DFT results

CeNiAl (P-62m) (on the lattice of CeNiCd) was studied in HSE06, where its theoretical E$_{gap}$ equals 0.00 eV.
Within HISS, trigonal Al$_2$Fe$_9$Ge (#164) is found to have a theoretical E$_{gap}$ of 0.00 eV.
Within HISS+SOC, monoclinic AlPd$_2$Ge (#14) (in the unit cell of Pd$_2$AlSn) is found to have a theoretical E$_{gap}$ of 0.00 eV.
Within PBEsol, orthorhombic GaNiPt$_4$ (#65) (AFM stacking of FM (010) layers) is found to have a theoretical E$_{gap}$ of 0.00 eV.